Calculated properties

Within r²SCAN molecular dynamics, the silicon recoil atom in cubic Si (Fd-3m) (4-fold coordinated by Si, 144 atoms in the cell, 0 K, knock-on direction ≈3° from [-1-1-1] and 69° from an outward bond vector, Si atom 4.0 Å ahead and 2.0 Å off that line) is found to have a maximum excursion d_max of the primary knock-on atom (PKA) following a recoil of 6.91 eV of 2.35 Å, a maximum excursion d_max of the primary knock-on atom (PKA) following a recoil of 8.29 eV of 2.75 Å, a maximum excursion d_max of the primary knock-on atom (PKA) following a recoil of 9.95 eV of 3.47 Å, a maximum excursion d_max of the primary knock-on atom (PKA) following a recoil of 10.9 eV of 5.08 Å and a maximum excursion d_max of the primary knock-on atom (PKA) following a recoil of 11.9 eV of 5.13 Å.
Within r²SCAN molecular dynamics, the silicon recoil atom in cubic SiGe (F-43m) (primary knock-on atom with 4 bonds to germanium, 0 K simulation cell of 144 atoms, launched roughly 3° off [110] and 38° from head-on toward a bonded neighbor, launch line passing 0.2 Å from the silicon atom 3.9 Å ahead) is found to have a maximum excursion d_max of the primary knock-on atom (PKA) following a recoil of 18.8 eV of 5.53 Å and a maximum excursion d_max of the primary knock-on atom (PKA) following a recoil of 20.6 eV of 7.39 Å.
The oxygen recoil atom in SiO2 (α-quartz type, 2-fold Si coordination, 180 atoms per supercell, 0 K, knock-on about 3° off [11-20], at 22° to the vector to a bonded atom, aimed 0.3 Å wide of the O atom 4.9 Å downrange) was studied in r²SCAN molecular dynamics, where its maximum excursion d_max of the primary knock-on atom (PKA) following a recoil of 11.9 eV equals 1.43 Å, its maximum excursion d_max of the primary knock-on atom (PKA) following a recoil of 14.3 eV equals 1.68 Å, its maximum excursion d_max of the primary knock-on atom (PKA) following a recoil of 17.2 eV equals 1.96 Å, its maximum excursion d_max of the primary knock-on atom (PKA) following a recoil of 20.6 eV equals 2.28 Å, its maximum excursion d_max of the primary knock-on atom (PKA) following a recoil of 24.8 eV equals 2.61 Å and its maximum excursion d_max of the primary knock-on atom (PKA) following a recoil of 29.7 eV equals 3.40 Å.